First-principles data

Calculations on a La-on-Mn substitution in MnZnO3 [R32] (on 1 of 8 sublattice sites) with PBEsol yield a net spin magnetisation per cell of 4 μB and a maximum spin magnetic moment on a single atom of 2.232 μB. Calculations on a neutral Hg vacancy (site 2 of 3) in Mg3CdHg5Zn3S12 [P31m] (24-atom cell) with PBEsol yield a mean radial shift ⟨Δr⟩ of the defect's first neighbours (negative if inward) of -0.178 Å and a largest displacement magnitude among host-lattice atoms of 0.256 Å. Measurements on AlAs (F-43m) find a smallest direct gap of 3.13 eV. With rSCAN, we obtain for zinc-blende aluminium arsenide a calculated direct gap E_g,dir of 2.590 eV. Calculations on CuAu-ordered AlGaN2 [P-4m2] with PBEsol yield an excess enthalpy over a mechanical mixture of F-43m GaN and F-43m AlN of 2.034 meV per atom. Calculations on rock-salt indium monoantimonide [Fm-3m] with RPBE (remark: doubtful) yield a near-Fermi-level density of states (DOS, window half-width ≈ 0.4 eV) of 0.566 states/eV per atom. With PBE, we obtain for a (100)-oriented PtPdSi2 surface [Pmn2_1] (5.3 Å thick layer) a nearest-neighbor distance averaged over all atoms of 2.402 Å, a film thickness (nucleus to nucleus) of 3.368 Å and a minimum nearest-neighbour distance of 2.384 Å. With PBE, we obtain for Ti2TaVO8 [P1] a near-Fermi-level density of states (DOS, window half-width ≈ 0.4 eV) of 0.342 states/eV per atom, a spin polarization near the Fermi level of 83.47 %, a maximum spin magnetic moment on a single atom of 1.323 μB and an excess enthalpy over a mechanical mixture of Pc TiVO4 and Pc TiTaO4 of -42.26 meV per atom. Calculations on Al6C3N2 [R-3m] with LDA yield a calculated electronic gap between occupied and empty levels of 0.000 eV. Calculations on a sheet of In2SeS with PBEsol (remark: doubtful) yield an IP of 6.00 eV. Calculations on the (11-20) surface of SrBi2O6 [P-31m] (11.1 Å film) with HSE06 yield an electron affinity (EA) of 5.78 eV. Calculations on a (111)-oriented cubic barium dichloride surface [Fm-3m] (4.3 Å thick layer) with LDA yield an IP of 7.11 eV. Calculations on Zr substituting for Nb in NbWS3Se [P3m1] (1 in 4) with GFN1-xTB (tight binding) yield a near-Fermi-level density of states (DOS, window half-width ≈ 0.4 eV) of 0.485 states/eV per atom.